Relaxed structures from a DFT study of the aqueous cleavage of the Si-O bond of Si(OH)2F-OSiH3 (a cluster model of SiO2) by F⁻; 6 further explicit waters

They can include metastable forms and fragments. Learned potentials proposed many of the starting structures.

The reactants' complex (2 F, 17 H, 9 O and 2 Si atoms, charge -1, singlet), relaxed in B3LYP-D4 in a continuum of water:
30
pbc="F F F"
O -0.412 -0.158 2.123
Si -0.527 -1.553 1.326
O -1.106 -1.441 -0.184
F -1.551 -2.442 2.202
O 0.869 -2.363 1.268
Si 1.961 -3.282 0.444
F 1.296 1.486 1.447
O -2.837 0.43 -0.805
O -2.406 1.841 1.548
O 2.718 0.497 -0.478
O 0.735 -0.435 -2.115
O -0.359 3.109 0.169
O -0.864 1.751 -2.251
H 0.128 -0.905 -1.507
H -1.815 -0.757 -0.408
H 1.429 -3.62 -0.897
H 3.22 -2.513 0.306
H 2.21 -4.519 1.217
H 2.208 0.868 0.297
H 0.316 0.523 1.855
H -1.852 1.126 1.919
H -2.832 0.959 0.03
H 1.483 -0.141 -1.536
H 3.285 -0.195 -0.106
H -2.263 0.948 -1.416
H 0.314 2.536 0.618
H -1.742 2.41 1.086
H -0.491 2.7 -0.713
H -0.888 2.15 -3.134
H -0.228 0.988 -2.306

The products' complex (2 F, 17 H, 9 O and 2 Si atoms, charge -1, singlet), relaxed in B3LYP-D4 in a continuum of water:
30
pbc="F F F"
O 0.464 0.529 -1.64
Si 1.324 -0.773 -1.814
O 1.768 -1.571 -0.465
F 0.588 -1.897 -2.716
O 0.823 2.036 0.387
Si 1.356 3.588 0.209
F 2.672 -0.501 -2.672
O -2.118 0.225 -1.147
O -1.62 1.107 1.454
O 1.903 -0.141 1.757
O -0.509 -1.139 2.669
O -0.381 -3.089 0.682
O -2.503 -2.469 -0.974
H 0.688 1.452 -0.451
H 1.877 -1.035 0.381
H 0.365 4.416 -0.525
H 2.644 3.629 -0.533
H 1.549 4.141 1.57
H -2.644 0.743 -1.773
H 0.394 -2.688 0.239
H -0.769 1.535 1.218
H 1.096 -0.503 2.2
H -1.157 0.367 -1.402
H 1.604 0.725 1.398
H -0.541 -1.86 1.996
H -0.991 -0.383 2.256
H -1.136 -2.905 0.073
H -2.403 -1.492 -1.102
H -2.388 -2.851 -1.857
H -1.954 0.804 0.58

An intermediate (2 F, 17 H, 9 O and 2 Si atoms, charge -1, singlet), relaxed in B3LYP-D4 in a continuum of water:
30
pbc="F F F"
O 1.384 0.326 -0.634
Si 0.962 -1.154 0.017
O -0.646 -1.561 0.272
F 0.874 -1.819 -1.544
O 2.155 -2.244 0.437
Si 3.002 -2.527 1.817
F 1.044 -0.46 1.644
O -2.197 1.303 -1.875
O -1.537 0.077 2.443
O 0.364 1.311 -2.921
O 0.937 2.615 0.839
O -1.771 2.168 0.633
O -2.594 -1.42 -1.588
H 1.339 1.1 -0.025
H -1.051 -1.158 1.068
H 3.916 -3.662 1.533
H 3.822 -1.356 2.217
H 2.117 -2.91 2.945
H -2.398 0.338 -1.817
H -1.962 1.86 -0.299
H -1.705 0.836 1.838
H 0.47 0.669 -3.638
H -1.31 1.337 -2.309
H 0.787 0.888 -2.128
H -0.047 2.552 0.769
H 1.176 3.394 0.315
H -2.387 2.896 0.803
H -2.333 -1.912 -2.381
H -1.845 -1.543 -0.947
H -0.565 0.056 2.516
